gas-phase dissociative ionization e⁻ + ZnEt(NHtBu) → ZnEt⁺ + NHtBu + 2 e⁻ by B2GP-PLYP-D3(BJ)//ωB97X-D3(BJ) (remark: not checked against measurements) → thermodynamic threshold energy at 0 K 10.26 eV
the gas-phase ion-pair formation e⁻ + Co(SiCl3)(CO)4 → Co(CO)4⁺ + SiCl3⁻ + e⁻ by B2GP-PLYP-D3(BJ)//ωB97X-D3(BJ) (remark: not checked against measurements; the double hybrid and the other functionals disagree; a ground state's spin is unsure) → thermodynamic threshold energy at 0 K 9.16 eV
gas-phase dissociative ionization e⁻ + OtBu → tBu⁺ + O + 2 e⁻, parent molecule: tert-butoxyl radical by CCSD(T)//ωB97X-D3(BJ) (remark: not checked against measurements) → thermodynamic threshold energy at 0 K 10.70 eV
dipolar dissociation (DD) channel e⁻ + N2O → O⁻ + [N2]⁺ + e⁻ (gas phase), parent molecule: nitrous oxide by ωB97M-V//ωB97X-D3(BJ) (remark: not checked against measurements; unsure, as CCSD(T) disagrees) → thermodynamic threshold energy at 0 K 16.11 eV
the gas-phase dissociative ionization e⁻ + POF2 → PF2⁺ + O + 2 e⁻ by CCSD(T)//ωB97X-D3(BJ) (remark: not checked against measurements) → thermodynamic threshold energy at 0 K 13.92 eV
gas-phase dissociative ionization e⁻ + TaCl2(OMe) → TaCl2 + OCH3⁺ (rearranged) + 2 e⁻ by r2SCAN-D4//ωB97X-D3(BJ) (remark: not checked against measurements; a ground state's spin is unsure) → thermodynamic threshold energy at 0 K 12.36 eV
gas-phase dissociative electron attachment e⁻ + SnMe(NMe2)3 → Sn(NMe2)3 + CH3⁻ by ωB97M-V//ωB97X-D3(BJ) (remark: not checked against measurements) → thermodynamic threshold energy at 0 K 2.67 eV
gas-phase dissociative electron attachment e⁻ + GaMe(OAc) → GaMe + OAc⁻ by ωB97M-V//ωB97X-D3(BJ) (remark: not checked against measurements) → thermodynamic threshold energy at 0 K -0.13 eV
gas-phase ion-pair formation e⁻ + HfCp2Cl2 → HfCpCl2⁺ + Cp⁻ + e⁻ by r2SCAN-D4//ωB97X-D3(BJ) (remark: not checked against measurements) → thermodynamic threshold energy at 0 K 8.84 eV
the gas-phase dissociative electron attachment e⁻ + TaCl4(NMe2) → TaCl4⁻ + NMe2 by PBE0-D3(BJ)//ωB97X-D3(BJ) (remark: not checked against measurements; a ground state's spin is unsure) → thermodynamic threshold energy at 0 K 1.37 eV
gas-phase dissociative ionization e⁻ + BMe2(NSi2H6) → BMe2⁺ + NSi2H6 + 2 e⁻ by PBE0-D3(BJ)//ωB97X-D3(BJ) (remark: not checked against measurements) → thermodynamic threshold energy at 0 K 11.67 eV
dissociative attachment process e + HfOBr2 → Br + HfOBr⁻ in the gas phase by PBE0-D3(BJ)//ωB97X-D3(BJ) (remark: not checked against measurements) → thermodynamic threshold energy at 0 K 2.45 eV